First-principles data

We ran DFT-PBEsol on Au₈SiGe₃S₁₂ (P1) and found that its conduction-band effective mass is 1.12 mₑ.
When Rb₂LiAsF₆ (Fm3̄m) (under uniaxial strain of -3.6% in the [001] direction, other dimensions fixed) is calculated with DFT-PBEsol, the conduction-band effective mass is 1.28 mₑ.
We ran r2SCAN+D3(BJ) on HBr phase III (Cmc2₁) (-2.4% isotropic strain within the (001) plane) (remark: doubtful) and found that its conduction-band effective mass is 0.38 mₑ.
We ran HSE06+D3(BJ) on CH₇N₇O₄ (Pc) (at p = 1 GPa) and found that its conduction-band effective mass is 5.33 mₑ.
When CdIn2S4 (Fd-3m) is measured, the electron mass is 0.18 m_e. When cadmium indium sulfide (CdIn₂S₄) (R3̄m) is calculated with r2SCAN+D3(BJ), the conduction-band effective mass is 0.33 mₑ.
When Cd₈Mg₂SeSTe₈ (P1) (at p = 6 GPa) is calculated with DFT-PBEsol, the conduction-band effective mass is 0.11 mₑ.
When lithium lanthanum iron oxide (LiLa₂FeO₆) (R3̄) (under uniaxial strain of +1.5% in the [0001] direction, other dimensions fixed) is calculated with HISS (remark: not the ground state), the conduction-band effective mass is 1.48 mₑ.
We ran DFT (LDA) on Mg₂Pb₄I₁₁Br (Pm) and found that its conduction-band effective mass is 0.27 mₑ.
When tin cadmium telluride (SnCdTe₂) (R3m) is calculated with DFT (LDA), the conduction-band effective mass is 0.41 mₑ.
When As₂SSe₂ (R3̄m) (-1.2% [112̄0] uniaxial strain) is calculated with TM, the conduction-band effective mass is 0.15 mₑ.
We ran DFT (LDA) on Ga₂B₄N₃As₃ (Amm2) and found that its conduction-band effective mass is 0.41 mₑ.
We ran DFT-PBEsol on CdTaNO2 (P4mm) and found that its conduction-band effective mass is 0.26 mₑ.
We ran rVV10 on C10H10O2S2 (C2/c) (-1.5% biaxial strain in the (010) plane) and found that its conduction-band effective mass is 2.66 mₑ.
We ran HISS on C₆H₈N₂O₂S (P2₁/c) (remark: doubtful) and found that its conduction-band effective mass is 1.74 mₑ.
When zirconium manganese oxide (ZrMnO₄) (P2₁/c) (cell parameters taken from TiMnO₄) is calculated with DFT-PBEsol, the conduction-band effective mass is 0.60 mₑ.
When rubidium beryllium arsenide (RbBeAs) (P6₃/mmc) is calculated with DFT-r2SCAN, the conduction-band effective mass is 0.37 mₑ.
When Ag₂ZnSiSe₂Te₂ (C2) (-1% [100] uniaxial strain) is calculated with DFT-PBEsol (remark: doubtful: the gap is so narrow that the bands may be inverted), the conduction-band effective mass is 0.06 mₑ.
When Ba3SrO4 (Amm2) is calculated with rSCAN, the conduction-band effective mass is 0.45 mₑ.
When lithium gold chloride (Li₃AuCl₄) (R3m) is calculated with WC, the conduction-band effective mass is 0.64 mₑ.
We ran DFT-r2SCAN on Cu2BiSbS2F4 (Amm2) and found that its conduction-band effective mass is 0.46 mₑ.
We ran DFT-r2SCAN on bismuth oxide (BiO₂) (C2/c) (-3% isotropic strain within the (100) plane) and found that its conduction-band effective mass is 0.71 mₑ.
When an atomically thin sheet of tungsten molybdenum oxide (WMoO₆) (isotropic in-plane strain of +0.8%) is calculated with GLLB-SC, the conduction-band effective mass is 0.71 mₑ.
When indium aluminum nitride (In₂Al₃N₅) (C2/m) ((001)-plane biaxial strain: +2%, cell clamped out of plane) is calculated with DFT-r2SCAN, the conduction-band effective mass is 0.22 mₑ.
We ran HSE06+D3(BJ) on C₁₂H₈AgN₅O₃ (C2) (at p = 1 GPa) and found that its conduction-band effective mass is 2.31 mₑ.